DFT results

MACE-MPA-0 (machine-learned potential) gives ZnSe [Fm-3m] (remark: doubtful: it includes the strain energy of another functional's geometry) an energy relative to the R-3m structure of 172.3 meV/atom.

RPA@r2SCAN predicts that Na2O [P63/mmc] has an energy relative to the R-3m structure of 87.49 meV/atom.